Computed values

Q: What does ωB97M-V//ωB97X-D3(BJ) give for the gas-phase dissociative ionization e⁻ + InMe2(tBu) → InMe2⁺ + tBu + 2 e⁻ (remark: not checked against measurements)?
A: The minimum energy thermochemically required for the reaction at 0 K is 8.02 eV.

Task: estimate the GGA-PBEsol result for a pseudomorphic Ta overlayer on Al(111) (remark: the same calculation in r2SCAN+rVV10 missed its lab check on wetting).
Answer: per-atom energy of deposited monolayer 1 relative to the unstrained bulk metal (negative if the film wets the substrate) 0.82 eV, incremental formation energy per atom of layer 2 vs. unstrained bulk metal 0.00 eV, incremental formation energy per atom of layer 3 vs. unstrained bulk metal 0.17 eV, change in surface free energy from the first ML at 0 K, with the metal chemical potential set to the bulk metal 1.88 J/m2, Eb(1 ML) = (E_slab + N E_atom − EML/slab)/N 8.12 eV and burial energy per atom of the first monolayer, below the substrate's top layer -0.98 eV

Q: What does ωB97M-V//ωB97X-D3(BJ) give for the gas-phase dissociation Al(allyl)Me2⁻ → Al(allyl)Me + CH3⁻ (remark: not checked against measurements; the ion is at best metastable)?
A: The E_diss at 0 K is 3.39 eV.

Task: estimate the LDA + Kubo-Greenwood on PBEsol geometries result for randomly placed interstitial C atoms in Ti (P6_3/mmc) (defect-to-lattice-site ratio 12.0:100, frozen ions, orientationally averaged) (remark: not checked against measurements).
Answer: residual electrical resistivity 131 μΩ cm and specific residual resistivity of the defects ρ0/c 11 μΩ cm per % of sites

Task: estimate the rev-vdW-DF2//r2SCAN+rVV10 result for the reaction O-[C3H9Si]* + HfI4 → O-HfI3* + [C3H9Si]I at a full inhibitor layer of (dimethylamino)trimethylsilane (bound by SiMe3(NMe2) + H* → SiC3H9* + C2H7N; 2.8 per nm²) on a-SiO2 with a surface OH coverage of 4.1 per nm² (in-plane cell area 1.45 nm²) (remark: not checked against measurements; one patch of a glass that a learned potential made; the slab has a lower form).
Answer: saddle-point energy relative to the isolated reactants 1.79 eV, energy barrier with respect to the adsorbed state 2.16 eV, reaction energy before product desorption, relative to the separated reactants 0.17 eV and ΔEr for non-interacting reactants going to non-interacting products -0.28 eV

Task: estimate the rev-vdW-DF2//r2SCAN+rVV10 result for the reaction MoO2Cl2 → MoO2Cl* + Cl* at a full inhibitor layer of chlorotrimethylsilane (bound by SiMe3Cl → SiC3H9* + Cl*; 2.0 per nm²), less one molecule per cell, on pristine Mo(110) (in-plane cell area 1.54 nm²) (remark: not checked against measurements).
Answer: reaction energy before product desorption, relative to the separated reactants -5.09 eV

Task: estimate the r2SCAN+rVV10 on rescaled r2SCAN geometries result for Cl trapped at a vacancy in Pt (Fm-3m) (Cl next to 9 Pt, including the vacancy's formation, Cl taken from HCl with release of H2) (remark: not checked against measurements; run without spin, though r2SCAN would give the crystal moments).
Answer: solution energy E_sol excluding zero-point energy 3.47 eV and ZPE-corrected solution energy (ZPE from r2SCAN) 3.46 eV

Q: What does scalar-relativistic r2SCAN give for an isolated pair of neutral Ni and Re atoms (lowest electronic state found, head-on collision, by centre-of-mass energy) (remark: not checked against measurements)?
A: The r_min(E = 300 eV) is 0.854 angstrom, the r_min(E = 1000 eV) is 0.647 angstrom and the r_min(E = 3000 eV) is 0.4733 angstrom.